Computed values

BaCaSb (space group P4/nmm, tetragonal), (0 0 1)-oriented surface, 17.6 Å film / r2SCAN+SOC / γ_surf 0.28 J/m²
CdHg2Se2Te (space group Cmc2_1, orthorhombic), (1 0 0)-oriented surface, 6.6 Å film / LDA (remark: doubtful: it includes the strain energy of another functional's geometry) / γ_surf 0.25 J/m²
YScCS (space group R3m), (11-20) surface, 7.1 Å film / PBEsol / γ_surf 1.67 J/m²
Ti2V2C3N (space group R-3m), (11-20) surface, 7.4 Å film / r2SCAN / γ_surf 3.32 J/m²
Au4AgSn (space group C2/m, monoclinic), (0 1 0)-oriented surface, 13.2 Å film / mBEEF (remark: doubtful: it includes the strain energy of another functional's geometry) / γ_surf 0.81 J/m²
Ti2Ag (space group I4/mmm, tetragonal), (1 0 1)-oriented surface, 5.6 Å film / HISS (remark: doubtful: it includes the strain energy of another functional's geometry) / γ_surf 2.06 J/m²
Sc2Fe2CSn2 (space group C2/m), (010) surface, 5.1 Å film / r2SCAN / γ_surf 1.53 J/m²
IrNi5 (space group C2/m, monoclinic), (1 0 0)-oriented surface, 15.0 Å film / HSE06 (remark: doubtful: it includes the strain energy of another functional's geometry) / γ_surf 1.25 J/m²